* cubic iron (space group Im-3m), decohesion at a (100) layer of antimony atoms substituting for iron, antimony sheet concentration 3.22/nm², equivalent to 1 in every 4 primitive planar cells, neutral supercell, split at an interlayer distance of 1.39 Å: RPBE on rescaled PBEsol geometries (remark: not checked against measurements) change in the rigid work of separation per Sb atom (from the pure crystal's) -1.84 eV, peak traction (in rigid separation, estimated at PBEsol's peak opening) 24.8 GPa, relative change in the peak traction (from the pure crystal's, estimated at PBEsol's peak opening) -17.9 %